Simulation summary

## amorphous InGaZnO4 of low density (5.24 g/cm³), Zn atom (bonded to 4 O; 3.80 Å from the defect) at interstitial H (charge -1; as H on metal; nearest metals Zn at 1.8 Å, In at 1.9 Å, In at 2.8 Å, Ga at 2.8 Å and In at 3.1 Å)
r2SCAN meta-GGA results
remark: not checked against measurements; a learned potential made the glass; usually not the lowest form at this charge; without the cell's charged background, about 0.2 eV higher per unit of positive charge; with the core hole its sign may differ
initial-state Zn 1s binding-energy shift (relative to its element's mean in the defect-free film): 0.07 eV
initial-state Zn 1s binding-energy shift (relative to the same atom without the defect): -0.04 eV